First-principles data

Q: What does r2SCAN give for CaMg2Ga2N4 [#8]?
A: The rms displacement at 298 K (Ga, a) is 0.065 Å, the rms displacement at 298 K (Ga, b) is 0.064 Å, the rms displacement at 298 K (Ga, c) is 0.061 Å, the rms displacement at 298 K (N, a) is 0.077 Å, the rms displacement at 298 K (N, b) is 0.071 Å and the rms displacement at 298 K (N, c) is 0.072 Å.

Task: estimate the r2SCAN result for FeAl3Si2 [#60].
Answer: rms displacement at 298 K (Si, a) 0.076 Å, rms displacement at 298 K (Si, b) 0.074 Å and rms displacement at 298 K (Si, c) 0.081 Å

Q: What does r2SCAN give for Sr4GeN4 [#14]?
A: The rms displacement at 298 K (N, a) is 0.100 Å, the rms displacement at 298 K (N, b) is 0.092 Å and the rms displacement at 298 K (N, c) is 0.104 Å.

Task: estimate the r2SCAN+U result for Sr2MnO4 [#139].
Answer: rms displacement at 298 K (Sr, c) 0.065 Å, rms displacement at 298 K (Sr, perpendicular to c) 0.072 Å, rms displacement at 298 K (Mn, c) 0.057 Å, rms displacement at 298 K (Mn, perpendicular to c) 0.051 Å, rms displacement at 298 K (O, c) 0.079 Å and rms displacement at 298 K (O, perpendicular to c) 0.078 Å

Task: estimate the r2SCAN+U result for ZnMnCr2F8 [#12].
Answer: rms displacement at 298 K (Cr, a) 0.100 Å, rms displacement at 298 K (Cr, b) 0.086 Å, rms displacement at 298 K (Cr, c) 0.086 Å, rms displacement at 298 K (F, a) 0.127 Å, rms displacement at 298 K (F, b) 0.130 Å and rms displacement at 298 K (F, c) 0.109 Å

Q: What does r2SCAN+U give for MnSn(PO4)2 [#11]?
A: The rms displacement at 298 K (P, a) is 0.080 Å, the rms displacement at 298 K (P, b) is 0.074 Å, the rms displacement at 298 K (P, c) is 0.071 Å, the rms displacement at 298 K (O, a) is 0.094 Å, the rms displacement at 298 K (O, b) is 0.097 Å and the rms displacement at 298 K (O, c) is 0.093 Å.

Q: What does r2SCAN give for Ca2ZnHfS5 [#36]?
A: The rms displacement at 298 K (Hf, a) is 0.084 Å, the rms displacement at 298 K (Hf, b) is 0.089 Å, the rms displacement at 298 K (Hf, c) is 0.100 Å, the rms displacement at 298 K (S, a) is 0.088 Å, the rms displacement at 298 K (S, b) is 0.094 Å and the rms displacement at 298 K (S, c) is 0.100 Å.

Task: estimate the r2SCAN+U result for SrCaMnGaO5 [#5].
Answer: rms displacement at 298 K (O, a) 0.087 Å, rms displacement at 298 K (O, b) 0.088 Å and rms displacement at 298 K (O, c) 0.087 Å